Computed values

formula & case & method & remark & quadrupole coupling C_Q of ¹¹⁵In [MHz] \\
\hline
non-crystalline InGaZnO4 & In atom (bonded to 6 O; 2.94 Å from the defect) at interstitial H (charge -1; as H on metal; nearest metals Ga at 1.8 Å, In at 2.0 Å, Ga at 2.9 Å, In at 2.9 Å and In at 3.0 Å) & HSE06 on r²SCAN geometries & such values missed their lab check, which had only other elements; a learned potential made the glass; usually not the lowest form at this charge; the sign means little, as η is near 1 & -142 \\